Computed values

Formula, Symmetry, Case, Method, Result
InNi2Si2, "I4/mmm, No. 139", -, PET-OMat-S (machine-learned potential), bulk elastic modulus 109 GPa
TaPd, "P4/nmm, No. 129", -, SCAN, average volume per atom 16 Å³/atom
FeIr5, "Cmmm, No. 65", [100] axis strained uniaxially by -1.2%, DFT-LDA, net magnetization 0.0 μ_B/atom
ordered ZrCu2Si1.5Ge0.5, "Amm2, No. 38", -, r²SCAN, average volume per atom 15 Å³/atom